Q: What does DFT-LDA give for Hf3Ti3CoSb2 [P-62m] (at the lattice parameters of Hf3Zr3CoSb2)?
A: The density of states within about 0.2 eV of the Fermi level is 0.872 states/eV per atom.